DFT results

| Compound | Symmetry | Case | Method | Remark | Result |
|---|---|---|---|---|---|
| single Ir adatom at a close-packed step on vicinal W(110) | - | - | RPBE | - | step attachment energy at the ascending step edge, relative to the terrace (negative if bound to the step) -0.059 eV |
| the gas-phase dissociation AlCl2(dmp)⁻ → AlCl2⁻ + dmp | - | dmp: 3-dimethylaminopropyl | ωB97M-V//ωB97X-D3(BJ) | not checked against measurements; the ion is at best metastable; a dipole-bound anion wouldn't show in this basis | dissociation energy (T = 0 K) 1.76 eV |
| diamond cubic Si | - | interstitial O atom paired with In on a lattice site, charge 0, spin 1/2, about Cs symmetry, nucleus: Si with 1 O at 1.64 Å and 3 Si at 2.33 to 2.35 Å, 3.18 Å from the atom with the most spin | r²SCAN on HSE06 geometries | - | net spin within the atom's Voronoi cell 0.011 electrons |
| AlRu | #221 | free-standing (111) slab, 0.78 nm thick,, thickness 9 atomic layers, two Al-terminated surfaces, plus an ordered top-side Cl adlayer, areal density 6.5 at./nm², T = 300 K, I ∥ [10-1] | RPBE on rescaled r²SCAN geometries | not checked against measurements | G$_{ball}$/W (ΔE$_{F}$ = -0.2 eV) 6.86 G₀/nm; G$_{ball}$/W (ΔE$_{F}$ = -0.1 eV) 6.34 G₀/nm; G$_{ball}$/W (ΔE$_{F}$ = +0.1 eV) 6.87 G₀/nm; G$_{ball}$/W (ΔE$_{F}$ = +0.2 eV) 6.84 G₀/nm |
| In$_{2}$O$_{3}$ with an amorphous structure | - | O atom (bonded to 4 In; 2.88 Å from the defect) at an O vacancy holding one H (charge +1; as H on metal; the missing O was bonded to 3 In; nearest metals In at 2.3 Å, In at 2.7 Å, In at 2.8 Å, In at 2.8 Å and In at 3.6 Å) | r2SCAN | not checked against measurements; a learned potential made the glass; without the cell's charged background, about 0.2 eV higher per unit of positive charge; with the core hole its sign may differ | initial-state oxygen 1s core-electron binding energy minus its mean value in the film without defects -0.02 eV; ΔE$_{B}$(O 1s, initial state) with respect to the same site in the defect-free cell 0.17 eV |
| the gas-phase oxidative addition W(CO)5 + HCl → WHCl(CO)5 | - | - | transition-state theory with Eckart tunneling on ωB97M-V//ωB97X-D3(BJ) | this method missed its lab check on rates; overstated, as the saddle lies below the reactants; may be far slower at low pressure | log10 P$_{rxn}$ (per collision, T = 100 °C, high-pressure limit) -0.2; log10 P$_{rxn}$ (per collision, T = 200 °C, high-pressure limit) -0.6; log10 P$_{rxn}$ (per collision, T = 300 °C, high-pressure limit) -1.1; log10 P$_{rxn}$ (per collision, T = 400 °C, high-pressure limit) -1.4 |
| α-quartz SiO$_{2}$(0001) with a surface concentration of geminal silanols of 9.7 × 10¹⁴ cm⁻² | - | ordered monolayer of the silanetriol C11H24O3Si (O-H* + R-Si(OH)3 → O-Si(OH)2R* + H2O, R = undec-10-enyl) | optB88-vdW on rev-vdW-DF2 geometries | not checked against measurements; the silanes aren't cross-linked; a small difference, which magnifies errors; at one density or more, includes a rearrangement of the surface | reaction energy per additional molecule as coverage goes from 3.25 to 4.87 nm⁻² (negative if favourable) -2.0 eV |
| baddeleyite (ZrO$_{2}$) | - | Re at the Zr position, spin magnetic moments of 1 and 2 μB in charge states +2 and +1, respectively | HISS + one-dimensional multiphonon theory with HSE06 coupling | the host also self-traps holes; from an extrapolated curve; such values missed their lab check badly, and real capture can be far faster | direct nonradiative multiphonon hole capture cross section at T = 300 K, initial charge state +1 1.8e-21 cm² |
| surface-bound CH$_{3}$ on the (321) facet of molybdenum | - | 1.11 nm² of surface per periodic cell | rev-vdW-DF2 | - | integral adsorption energy per adsorbate at 0.9 nm⁻² (negative if bound) -2.82 eV; integral adsorption energy per adsorbate at 3.6 nm⁻² (negative if bound) -2.73 eV; integral adsorption energy per adsorbate at 5.4 nm⁻² (negative if bound) -2.62 eV; integral adsorption energy per adsorbate at 7.2 nm⁻² (negative if bound) -2.58 eV; integral adsorption energy per adsorbate at 9.0 nm⁻² (negative if bound) -2.42 eV; integral adsorption energy per adsorbate at 9.9 nm⁻² (negative if bound) -2.30 eV |
| reaction Rh(EtCp)(chd)(g) + 57/2 N2O(g) → Rh(s) + 13 CO2(g) + 6 H2(g) + 57/2 N2(g) + 5/2 H2O(g) | - | chd: 1,3-cyclohexadiene | ωB97M(2) with measured sublimation enthalpies | the same calculation in ωB97M-V missed its lab check | enthalpy of reaction at 298 K -85.02 eV |
| an adlayer of CO on Ni(111) | - | 0.85 nm² cell | rev-vdW-DF2 | not checked against measurements; the surface itself rearranges; a forced packing, past saturation | integral adsorption energy per adsorbate at 16.5 nm⁻² (negative if bound) -1.13 eV |
| amorphous In-Ga-Zn oxide (In:Ga:Zn = 1:1:2) | - | Zn atom (neighbours O at 1.81, 1.89 and 2.21 Å; H at 1.75 Å; nearest metal Ga at 2.73 Å; 1.75 Å from the defect) at an O vacancy holding two H (charge +2; as one H on metal and a hydroxyl; the missing O was bonded to 1 In and 3 Zn; nearest metals Zn at 2.0 Å, Zn at 2.0 Å, In at 2.1 Å, Zn at 2.4 Å and Zn at 3.6 Å) | r²SCAN ΔSCF | not checked against measurements; a learned potential made the glass; without the cell's charged background, about 0.2 eV higher per unit of positive charge | ΔBE(Zn 2p) relative to the Zn mean in the defect-free film 0.44 eV |
| InGaZnO$_{4}$ with an amorphous structure | - | Ga atom (bonded to 4 O; 3.71 Å from the defect) at an O vacancy holding one H (charge +1; as H on metal; the missing O was bonded to 1 In, 1 Ga and 1 Zn; nearest metals Zn at 1.9 Å, Ga at 2.0 Å, In at 2.2 Å, Ga at 2.6 Å and Ga at 2.9 Å) | HSE06 on r²SCAN geometries | such values missed their lab check; a learned potential made the glass | ⁷¹Ga quadrupolar coupling constant C_Q 12.5 MHz |
| amorphous phase of In-Ga-Zn-O with 4:2:3 cation stoichiometry | - | Zn atom (bonded to 5 O; 3.43 Å from the defect) at an O vacancy (charge +2; the missing O was bonded to 2 In, 1 Ga and 1 Zn; nearest metals Ga at 2.0 Å, In at 2.1 Å, In at 2.5 Å, Zn at 2.6 Å and Zn at 3.2 Å) | HSE06 on r²SCAN geometries | such values missed their lab check; a learned potential made the glass | C_Q(⁶⁷Zn) -11.9 MHz |
| diamond-cubic Ge | - | interstitial H atom paired with S on a lattice site, at the measured lattice, charge +1, atom: Ge with 1 H at 1.53 Å and 3 Ge at 2.42 Å, 1.5 Å from the defect | HSE06 ΔSCF on r²SCAN geometries | such values missed their lab check; one k-point can split like atoms by about 0.3 eV | E$_{B}$(Ge 2p) − E$_{B}$(Ge 2p, perfect crystal) -0.04 eV |
| aqueous-phase conversion of [Ga(H$_{2}$O)$_{6}$]³⁺ to [Ga(C$_{2}$H$_{7}$NO)(H$_{2}$O)$_{4}$]³⁺ by uptake of neutral C$_{2}$H$_{7}$NO and loss of 2 H$_{2}$O | - | ligand, in any protonation state: ethanolamine | ωB97M-V/SMD//B3LYP-D4 with 12 explicit outer waters | this method missed its lab check; the method's mean absolute error on like measurements is 1.8 log units | log10 of the complex formation constant at 25 °C 7.5; standard Gibbs free energy of reaction at 25 °C -43.1 kJ mol⁻¹ |
| L11 CuPt | - | - | PBEsol + Boltzmann transport | the same calculation in r2SCAN missed its lab check | a-axis phonon-limited resistivity at 373 K 3.55 μΩ cm; phonon-limited electrical resistivity along c at 373 K 5.70 μΩ cm; direction-averaged phonon-limited resistivity at 373 K 4.06 μΩ cm |
| Ti at the Σ13 (431)[-111] symmetric tilt grain boundary in fcc Cu | - | substituting for Cu, 1.02 solute atoms per nm² | r²SCAN + Landauer transport | this method missed its lab check on pure metals' clean boundaries; may not be converged | RA_doped − RA_clean 0.132 fΩ m²; specific resistance (resistance × area) 0.274 fΩ m²; mean electron reflectivity 24.1 %; area-normalized Landauer conductance 0.8787 ×10¹⁵ S/m² |
| HfN | #225 | bound H–vacancy pair, with the vacancy on the Hf site,, H adjacent to 1 N, relative to the defect-free crystal and gas-phase H$_{2}$, pure Hf as reservoir for the removed Hf | r²SCAN+rVV10 on rescaled r²SCAN geometries | not checked against measurements | dissolution energy neglecting zero-point vibrations 2.69 eV; impurity solution energy after r2SCAN zero-point correction 2.84 eV |
| SiC | #186 | polytype 4H, shear plane (11-22), shear direction [-1-123], other σ$_{ij}$ = 0 | r2SCAN | - | interatomic distance of the most elongated Si-C neighbor pair at 0% applied shear strain 1.885 Å; interatomic distance of the most elongated Si-C neighbor pair at 1.4% applied shear strain 1.887 Å; interatomic distance of the most elongated Si-C neighbor pair at 3.5% applied shear strain 1.892 Å; interatomic distance of the most elongated Si-C neighbor pair at 7% applied shear strain 1.900 Å; interatomic distance of the most elongated Si-C neighbor pair at 10.5% applied shear strain 1.911 Å; interatomic distance of the most elongated Si-C neighbor pair at 14% applied shear strain 1.923 Å |
| first intermediate in the aqueous cleavage of the Si-O bond of Si(OSiH3)F2-OSiH3 (a cluster model of SiO2) by HF with H3O⁺ | - | 3 further explicit waters, etchant at 1 mol/L, its parts already together, associative path; at this point: adduct | B3LYP-D4/C-PCM | - | interatomic distance r(Si-O) for the bond to the departing group 1.683 Å |
| near-interface N_O after H addition in a stack of amorphous Al$_{2}$O$_{3}$ on (001)-oriented bixbyite In$_{2}$O$_{3}$ | - | 2.5 Å away from interface 1, within the bixbyite In$_{2}$O$_{3}$ | HSE06 | one site in one model; the passivant doesn't stay bonded at the defect; its depth differs with its charge | net spin moment, q = +1 1 μB; largest atomic Hirshfeld spin population, on N, charge state +1 0.75 μB |
| Ca2In | Pnma | r2SCAN structure, axes b < a < c | r2SCAN | - | average Fermi velocity 3.06 ×10⁵ m/s |
| H interstitial in amorphous Ga-Zn-O (Ga:Zn = 5:1) | - | q = +1, O–H group with O–Zn = 1.98 Å, O–Ga = 2.11, 2.18 Å, H···O = 2.11 Å to the next O | r2SCAN | a learned potential made the glass; this method's wavenumbers just missed their lab check | O-H stretching frequency in the harmonic approximation 3684 1/cm; O–H distance 0.969 Å; net Bader charge of H 0.59 e |